Calculated properties

We ran PET-OMat-S (machine-learned potential) on Ag1 Au1 Na2 S2 [P-6m2, No. 187] and found that its lowest Γ-point phonon frequency excluding acoustic modes (imaginary reported as negative) is 34.38 cm-1.
When TaMoCo [I4mm] is calculated with r2SCAN meta-GGA (remark: doubtful), the lowest Γ-point phonon frequency excluding acoustic modes (imaginary reported as negative) is 119.2 cm-1.
When Bi2 Co1 La4 [Cmmm, No. 65] is calculated with SevenNet-l3i5 (machine-learned potential) (remark: doubtful: it relaxed to a cell whose proportions differ from the given one's by over 8%), the lowest Γ-point phonon frequency excluding acoustic modes (imaginary reported as negative) is 40.75 cm-1.
When U2OsC2 [I4/mmm] is calculated with DFT-LDA, the lowest Γ-point phonon frequency excluding acoustic modes (imaginary reported as negative) is 95.34 cm-1.